At the r²SCAN+rVV10 level, Sn2SiS4 in P2_1, no. 4 shows a net magnetization of 0.00 μ_B/atom.

At the r²SCAN level, LaScGe in P4/nmm, no. 129 shows a net magnetization of 0.58 μ_B/atom.

At the PBE0 level, hafnium(IV) oxide (HfO2) in Pc, no. 7 shows a net magnetization of 0.00 μ_B/atom.

According to r²SCAN, Mg4BeSi10O25 in Ccc2, no. 37 has a net magnetization of 0.00 μ_B/atom.

At the r²SCAN+rVV10 level, Pb3Bi3InTe8 in R-3m, no. 166 shows a net magnetization of 0.00 μ_B/atom.

According to r²SCAN, Ta3C2 in R-3c has a net magnetization of 0.00 μ_B/atom.

At the r²SCAN+rVV10 level, CuRhTe in Pnma, no. 62 shows a net magnetization of 0.00 μ_B/atom.

According to r²SCAN+rVV10, IrTe3 in Pca2_1, no. 29 has a net magnetization of 0.00 μ_B/atom.

According to r²SCAN, Ac4Mg3Cd5Al8 in P-4m2, no. 115 has a net magnetization of 0.00 μ_B/atom.

At the r²SCAN level, Ca2V2O7 in P41212 shows a net magnetization of 0.00 μ_B/atom.

According to r²SCAN, Hf2Ti2Al3 in P6/mmm, no. 191 has a net magnetization of 0.00 μ_B/atom.

According to r²SCAN+rVV10, AgBiSnS3 in P3m1 has a net magnetization of 0.00 μ_B/atom.

According to optB86b-vdW, TaSe2 in C2/m has a net magnetization of 0.00 μ_B/atom.

At the r²SCAN level, β′-TaRu shows a net magnetization of 0.00 μ_B/atom.

According to r²SCAN, W3N in R-3c, no. 167 has a net magnetization of 0.00 μ_B/atom.

According to r²SCAN+rVV10, molybdic anhydride (MoO3) in Amm2, no. 38 has a net magnetization of 0.00 μ_B/atom.